monoclinic (P21/c) HfO2 with Y on 12.5% and Ce on 6.25% of cation sites and compensating vacancies on 3.12% of O sites, stress-free, one quasi-random Hf26Y4Ce2O62 cell
functional: HSE06 on r2SCAN+rVV10 geometries
remark: not checked against measurements; the polar phase is strongly distorted
highest filled level relative to the polar Pca21 phase's (aligned at the anions): -0.08 eV
lowest empty level relative to the polar Pca21 phase's (aligned at the anions): 0.13 eV

ZrO2 in the tetragonal P42/nmc structure with Mg replacing 6.25% of the cations, charge-balanced by vacancies on 3.12% of the O sites, stress-free, one quasi-random Zr30Mg2O62 cell
functional: HSE06 on r2SCAN+rVV10 geometries
remark: not checked against measurements
highest filled level relative to the polar Pca21 phase's (aligned at the anions): -0.21 eV
lowest empty level relative to the polar Pca21 phase's (aligned at the anions): 0.20 eV

Zr-doped tetragonal HfO2 (P42/nmc) with 75% of the cation sites substituted, stress-free, one quasi-random Zr24Hf8O64 cell
functional: HSE06 on r2SCAN+rVV10 geometries
remark: not checked against measurements
highest filled level relative to the polar Pca21 phase's (aligned at the anions): -0.21 eV
lowest empty level relative to the polar Pca21 phase's (aligned at the anions): 0.01 eV

tetragonal (P42/nmc) Hf0.5Zr0.5O2 with Ge on 9.38% of the cation sites, stress-free, one quasi-random Zr15Hf14Ge3O64 cell
functional: HSE06 on r2SCAN+rVV10 geometries
remark: not checked against measurements
highest filled level relative to the polar Pca21 phase's (aligned at the anions): -0.05 eV
lowest empty level relative to the polar Pca21 phase's (aligned at the anions): 0.19 eV

antipolar orthorhombic (Pbca) HfO2 with Ga on 12.5% of the cation sites and Nb on 12.5% of the cation sites, stress-free, one quasi-random Hf24Ga4Nb4O64 cell
functional: HSE06 on r2SCAN+rVV10 geometries
remark: not checked against measurements
highest filled level relative to the polar Pca21 phase's (aligned at the anions): -0.11 eV
lowest empty level relative to the polar Pca21 phase's (aligned at the anions): -0.12 eV

monoclinic (P21/c) Hf0.5Zr0.5O2 with Ni on 6.25% of the cation sites and compensating vacancies on 3.12% of the O sites, stress-free, one quasi-random Hf15Zr15Ni2O62 cell
functional: HSE06 on r2SCAN+rVV10 geometries
remark: not checked against measurements
highest filled level relative to the polar Pca21 phase's (aligned at the anions): 0.00 eV
lowest empty level relative to the polar Pca21 phase's (aligned at the anions): -0.10 eV

non-polar orthorhombic (Pbcn) HfO2 with Ce on 12.5% of the cation sites, with the dopants filling adjacent cation planes in turn, normal to the polar phase's c axis, stress-free, Hf28Ce4O64 cell
functional: HSE06 on r2SCAN+rVV10 geometries
remark: not checked against measurements
highest filled level relative to the polar Pca21 phase's (aligned at the anions): -0.30 eV
lowest empty level relative to the polar Pca21 phase's (aligned at the anions): -0.10 eV

Bi-doped antipolar orthorhombic Pbca ZrO2 with 18.8% Bi on the cation sites and 4.69% charge-compensating O vacancies on the O sites, stress-free, one quasi-random Zr26Bi6O61 cell
functional: HSE06 on r2SCAN+rVV10 geometries
remark: not checked against measurements; a more distorted form of the stress-free polar phase is lower
highest filled level relative to the polar Pca21 phase's (aligned at the anions): 0.17 eV
lowest empty level relative to the polar Pca21 phase's (aligned at the anions): -0.07 eV